Within r2SCAN meta-GGA, Tc₂LaNaO₆ (Pmc2₁) is found to have a mean atomic volume of 12.0 Å³ per atom. Within r2SCAN meta-GGA, Al₅Ba₃ (R3̄m) is found to have an E_f of -0.28 eV atom⁻¹. AlHg₃Cl₄ (P1̄) was studied in r2SCAN+D4, where its crystallographic density Dx equals 5.83 g/cc. Within HSE06 hybrid DFT, SnGaLiSe₄ (I4̄) is found to have a theoretical Eg (direct) of 2.63 eV. Sr₃Fe₂O₇H₂ (Cmmm) was studied in r2SCAN+rVV10, where its mean atomic volume equals 12.4 Å³ per atom. ThCoF₆ (R3̄) was studied in r2SCAN+U, where its crystallographic density Dx equals 5.25 g/cc and its decomposition energy ΔEd (compound minus competing phases) equals 97 meV atom⁻¹. RhNa₃F₆ (C2/m) was studied in r2SCAN meta-GGA, where its crystallographic density Dx equals 3.31 g/cc and its cohesive energy per atom equals 3.93 eV atom⁻¹. M-fergusonite terbium niobate was studied in r2SCAN meta-GGA (remark: 4f moments left out), where its total magnetic moment per atom equals 0.00 μ_B/atom. Within r2SCAN+rVV10, BiHgOBr2 (C2/m) is found to have a total magnetic moment per atom of 0.00 μ_B/atom. EuTe (P63/mmc) was studied in DFT (PBE), where its total magnetic moment per atom equals 3.50 μ_B/atom. Within DFT (PBEsol), RbTlS (C2/m) is found to have a Debye average elastic wave velocity (vm) of 1.20 km/s, a highest acoustic velocity v_max over all propagation directions of 2.71 km/s, a speed of the slowest acoustic mode in its slowest direction of 0.66 km/s, a polycrystalline acoustic impedance of 9.8 MRayl and a Cahill–Watson–Pohl κL,min at T = 300 K of 0.22 W/m-K. MnYbB₄ (P6/mmm) was studied in r2SCAN meta-GGA, where its site magnetic moment (max.) equals 2.79 Bohr magnetons, its saturation magnetisation μ_0M_s equals 0.56 T, its modulus of the electron spin polarization P(EF) equals 16 % and its energy advantage of parallel spin alignment over the best alternative arrangement equals 10 meV per magnetic atom. Within r2SCAN meta-GGA, CrWO3F3 (R3) is found to have a shear modulus G of 51.8 GPa and a Young modulus of 100 GPa. Ra₁₁Sb₄Se₅ (C2/m) was studied in r2SCAN meta-GGA, where its mean atomic volume equals 46.1 Å³ per atom. Li₆GeO (R3̄m) was studied in r2SCAN meta-GGA, where its E_f equals -0.91 eV atom⁻¹. Within r2SCAN meta-GGA, PaLi₇O₆ (R3) is found to have a crystallographic density Dx of 4.31 g/cc and a cohesive energy per atom of 4.95 eV atom⁻¹. Nb₃SnS₆ (P6₃22) was studied in r2SCAN meta-GGA, where its E_f equals -1.18 eV atom⁻¹. OsSbTe (P2₁/c) (start: r²SCAN) was studied in G0W0 from r2SCAN, where its minimum direct band gap Eg (G0W0 on r2SCAN) equals 1.58 eV and its lowest direct bandgap relative to the fundamental bandgap (one-shot GW from r2SCAN) equals 0.24 eV. Within r2SCAN meta-GGA, CdPd₂As (Cmcm) is found to have an E_f of -0.34 eV atom⁻¹. Within DFT (PBE), Mn₄Si₃S (R3) is found to have a site magnetic moment (max.) of 0.63 Bohr magnetons, a saturation magnetisation μ_0M_s of 0.25 T, a modulus of the electron spin polarization P(EF) of 97 % and an energy advantage of parallel spin alignment over the best alternative arrangement of 0.0 meV per magnetic atom. Sc4Pt7Al6 (Im-3m) was studied in DFT (PBE), where its E_f equals -1.13 eV atom⁻¹. Within r2SCAN+rVV10, Mo₂WRbS₃ (P2₁/m) is found to have a shear modulus G of 23 GPa and a Young modulus of 59 GPa. indium tungstate (In₂W₃O₁₂) (P2/c) was studied in r2SCAN meta-GGA, where its electronic part of the relative permittivity at the r²SCAN level equals 4.47. Within DFT (PBE), Os₄DyB₄ (P4₂/n) is found to have a crystallographic density Dx of 14.05 g/cc, a decomposition energy ΔEd (compound minus competing phases) of 15 meV atom⁻¹ and a total DOS at the Fermi energy of 0.81 per eV per atom. La₆Na₅O₆Br₁₃ (Cmm2) was studied in r2SCAN meta-GGA, where its crystallographic density Dx equals 4.64 g/cc, its decomposition energy ΔEd (compound minus competing phases) equals 48 meV atom⁻¹ and its cohesive energy per atom equals 4.64 eV atom⁻¹. CdCa₂As₂ (Cmc2₁) was studied in DFT (PBE), where its E_f equals -0.94 eV atom⁻¹. Within DFT (PBE), TiNbVSn (Pmmm) is found to have a mean atomic volume of 17.5 Å³ per atom. CaSiP₂ (I4̄2d) was studied in HSE06 hybrid DFT, where its total magnetic moment per atom equals 0.00 μ_B/atom. Within DFT (PBE), EuHCl (R-3m) is found to have an E_f of -1.47 eV atom⁻¹. Within r2SCAN meta-GGA, PtMnO₄ (P2/m) is found to have a crystallographic density Dx of 8.71 g/cc, a decomposition energy ΔEd (compound minus competing phases) of 24 meV atom⁻¹ and a cohesive energy per atom of 4.67 eV atom⁻¹. Within r2SCAN+rVV10, TlS (P21/c) is found to have a total magnetic moment per atom of 0.00 μ_B/atom. Ni₃CoTmB₄ (P2₁/m) (spin polarization neglected) was studied in DFT (PBE), where its mean atomic volume equals 9.8 Å³ per atom.